Crystal	System	Method	Remark	Result
a free-standing (001) film of 6 cation layers cut from tetragonal (P42/nmc) ZrO2	indexed on a 3.6 × 3.6 × 5.2 Å cell, at +3% biaxial strain, bare, held to its symmetry	r²SCAN+rVV10	not checked against measurements; keeps its phase only while its symmetry is held	γ$_{surf}$ (mean of both faces, relative to the equally strained crystal) 1.62 J m⁻²; energy relative to the unstrained bulk monoclinic (P21/c) phase 629.2 meV per cation; relative energy (vs. this slab's lowest-energy structure found) 71 meV per cation; size of the vacuum-level shift from one face to the other 0.00 eV
a free-standing (010) film of 6 cation layers cut from polar orthorhombic (Pca21) HfO2	polar axis c, with 1 × (3 O replaced by 2 N) on each face per 26 Å² cell	one-shot HSE06 on r²SCAN+rVV10 orbitals and geometries	not checked against measurements	γ$_{surf}$ (mean of both faces, relative to the crystal and free NH3 and H2O at 0 K) 4.70 J m⁻²; energy with respect to the bulk monoclinic (P21/c) phase and isolated NH$_{3}$ and H$_{2}$O molecules at 0 K 1359.0 meV per cation; energy of the parent bulk crystal relative to the bulk monoclinic (P21/c) phase 71.9 meV per cation; substitution energy relative to the bare film per 3 O replaced with 2 N, with NH$_{3}$ as reactant and H$_{2}$O as product (negative if favourable) 4.546 eV; shift in bulk-based ionization potential from the bare-slab value (averaged over both surfaces) -0.29 eV
freestanding (111)-oriented monoclinic Hf$_{0.5}$Zr$_{0.5}$O$_{2}$ (P21/c) thin film with a thickness of 3 cation layers	alternately stacked Hf and Zr planes, 2 F replacing one O at a coverage of 4 substitution(s) per 49 Å² cell on each face	r²SCAN+rVV10	not checked against measurements	γ$_{surf}$ (mean of both faces, relative to the crystal and free HF and H2O at 0 K) -0.82 J m⁻²; energy with respect to the bulk monoclinic (P21/c) phase and isolated HF and H$_{2}$O molecules at 0 K -415.7 meV per cation; total-energy change per oxygen atom of the bare film replaced by 2 F, with uptake of HF and release of H$_{2}$O (exothermic if negative) -1.861 eV; size of the vacuum-level shift from one face to the other 0.02 eV; shift in bulk-based ionization potential from the bare-slab value (averaged over both surfaces) 2.64 eV